DFT results

NHN on the (211) surface of iridium by rev-vdW-DF2 -> net Bader charge of the adsorbate -0.39 e, adsorption-induced work function change at a coverage of one adsorbate per 1.09 nm² -0.37 eV, top harmonic vibrational frequency of the adsorbed species 3281 cm⁻¹
LuRhSn (P-62m, #189), r2SCAN-relaxed structure by r2SCAN with spin–orbit coupling -> mean Fermi velocity v_F 4.72 ×10⁵ m/s